RPBE//rev-vdW-DF2 predicts that CHCHC(C)O* + O* → CCHC(C)O* + OH* on Ru(101̄5) has an activation barrier from the separately adsorbed reactants of 1.30 eV.